Calculated properties

KCrF3 (space group P3121) was studied in PBE+U, where its net spin moment equals 0.80 μB per atom.
Within DFT-PBE, Y3MnAl3Ge2 (space group P-62m) is found to have a D_calc of 5.10 g/cm3, a decomposition energy ΔEd (compound minus competing phases) of -13 meV per atom, a cohesive energy of 4.46 eV atom⁻¹ and a density of states at the Fermi level of 0.54 per eV per atom.
Within hybrid DFT (HSE06), tetragonal Be3Se4Zn (space group I-42m) is found to have a calculated VBM–CBM gap of 3.53 eV.
Within r2SCAN+U+rVV10 fit to orders, Monte Carlo, orthorhombic F4V (space group Cmce) is found to have a T_N (fit to magnetic configurations) of 19 K.
Within DFT-PBE, La2In3Sn3 (space group Pmmm) is found to have a net spin moment of 0.00 μB per atom.
tetragonal Ge2KRh2 (space group I4/mmm) was studied in DFT (r2SCAN), where its mean atomic volume equals 20.4 A^3/atom.
Within DFT (r2SCAN), Rb2BeTiO4 (space group C2221) is found to have a net spin moment of 0.00 μB per atom.
In the lab, MnO (phase not stated) shows an ordered moment of 4.58 μB (for Mn, type-II antiferromagnetic phase). NiAs-type MnO (space group P63/mmc) was studied in hybrid DFT (HSE06), where its maximum on-site magnetic moment equals 4.23 μ_B, its magnetization equals 0.00 T and its FM stabilisation energy against the most favourable competing order equals -153 meV per magnetic atom.
layered CoLiO2 was studied in hybrid DFT (HSE06), where its calculated VBM–CBM gap equals 4.24 eV.
Within hybrid DFT (HSE06), monoclinic ClNaO2Te (space group P21/m) is found to have a calculated VBM–CBM gap of 4.44 eV.
Within DFT (r2SCAN), tetragonal MnNNb (space group P4/nmm) is found to have a calculated VBM–CBM gap of 0.00 eV.
cubic CsLiO4S (space group F-43m) was studied in hybrid DFT (HSE06), where its calculated direct gap Eg^dir equals 7.03 eV, its D_calc equals 3.26 g/cm3 and its decomposition energy ΔEd (compound minus competing phases) equals 9 meV per atom.
Within DD-r2SCANH with spin-orbit coupling, orthorhombic CuLaMgS3 (space group Cmcm) is found to have a DD-r²SCANH direct–fundamental gap difference Eg,dir − Eg of 0.23 eV.
LiCoScF6 (space group P312) was studied in r2SCAN+U, where its enthalpy of formation equals -3.40 eV atom⁻¹.
SrAgGe (space group P63/mmc) was studied in DFT (r2SCAN), where its net spin moment equals 0.14 μB per atom.
Within r2SCAN+rVV10, BaBeSi2Te6 (space group P1) is found to have a Debye sound velocity of 1.79 km s⁻¹, a fastest elastic wave speed in any crystal direction of 3.48 km s⁻¹, a slowest speed of sound in any crystal direction of 1.05 km s⁻¹, a polycrystalline specific acoustic impedance ρv_L of 15.3 MRayl and a κ_min (Cahill, 300 K) of 0.34 W/(m·K).